Simulation summary

transition-state theory on r2SCAN+rVV10 (no better than guessing on published processes) gives the initial uptake of tricarbonyl(trimethylenemethane)ruthenium after the inhibitor (dimethylamino)trimethylsilane (100 Pa; a layer with a one-molecule gap in each cell wherever it stays) on TiN(111) bearing a full monolayer of O on the next N sites, one third of them capped with H, vs. amorphous SiO2 at 4.1 OH/nm² (p_precursor = 10 Pa) (remark: this method missed its lab check on sticking probabilities; first steps on ideal surfaces, not a film's selectivity; one patch of a glass that a learned potential made; the limits are for a further step that takes 1 s or no time; the reference surface relaxed to a lower form; the slab has a lower form; this approach missed its lab check on selectivity; uptake on SiO2 is rough; uptake on oxidised TiN is rough) a lower limit of log10 of the uptake rate on oxidised TiN over that on SiO2 (250 °C) of 2.5 and a upper limit of log10 of the uptake rate on oxidised TiN over that on SiO2 (250 °C) of 4.3.